Compound; Space group; System; Functional; Result
trigonal La2O2Se; No. 164; -; r2SCAN+rVV10; "r2SCAN+rVV10 work of adhesion Wad with Ag(001) 0.81 J m-2; interfacial energy γ with the silver (001) surface calculated using r2SCAN+rVV10 1.19 J m-2; wetting ratio Wad/2γ with Ag(001) (r²SCAN+rVV10) 0.32"
HgCd2O3; R-3m; -; r2SCAN+rVV10; "r2SCAN+rVV10 work of adhesion Wad with Ag(001) 1.05 J m-2; interfacial energy γ with the silver (001) surface calculated using r2SCAN+rVV10 0.93 J m-2; wetting ratio Wad/2γ with Ag(001) (r²SCAN+rVV10) 0.41"
monoclinic calcium aluminum arsenide Ca3Al2As4; No. 15; -; r2SCAN+rVV10; "r2SCAN+rVV10 work of adhesion Wad with Ag(001) 0.97 J m-2; interfacial energy γ with the silver (001) surface calculated using r2SCAN+rVV10 1.00 J m-2; wetting ratio Wad/2γ with Ag(001) (r²SCAN+rVV10) 0.38"
Ba2CuScO4; P4/mmm; partner: Ag(001), face: (0 0 1); r2SCAN+rVV10; "r2SCAN+rVV10 work of adhesion Wad with Ag(001) 0.86 J m-2; wetting ratio Wad/2γ with Ag(001) (r²SCAN+rVV10) 0.34; interfacial energy γ with the silver (001) surface calculated using r2SCAN+rVV10 2.04 J m-2"